r-BN (R3m): calculated and measured properties

Bulk modulus
- experiment: 33.4 GPa (rhombohedral, energy-dispersive XRD)
- calculated, r2SCAN+D4: 143 GPa
- calculated, GFN1-xTB (tight binding): 125.7 GPa
- calculated, r2SCAN meta-GGA: 131 GPa
- calculated, r2SCAN+rVV10: 146 GPa
- calculated, rVV10: 136.2 GPa
- calculated, rev-vdW-DF2: 140 GPa
- calculated, DFT-LDA: 143.3 GPa